Computed values

Crystal; System; Theory; Remark; Segregation energy relative to a substitutional site in bulk CoSi (negative = favorable segregation) [eV]
substitutional B on the Si site at the CSL interface of B20-type CoSi(001) against O-terminated α-quartz SiO₂(0001); substituting for Si 0.3 Å from the interface plane, towards the SiO2, one solute atom per 1.54 nm², matched at 8:7 surface cells, rotated by 0°, SiO2 strained by 2.9% and 1.8%; r²SCAN; "not checked against measurements; an idealized interface, with no sites tried inside the SiO2; the partner has distorted; the host has moments that may be an artifact; the interface was relaxed in a higher electronic state"; -0.73
Co substituting for Si at the coincidence interface of B20 CoSi(001) with TiN(001); antisite at an Si site, 1.3 Å from the interface plane, 0.77 nm² of interface per antisite, matching 4:9 surface unit cells, rotated 0°, TiN at -2.4% and -2.4% strain; r²SCAN; "not checked against measurements; an idealized interface, with no sites tried inside the TiN; the host has moments that may be an artifact; the interface was relaxed in a higher electronic state"; -0.51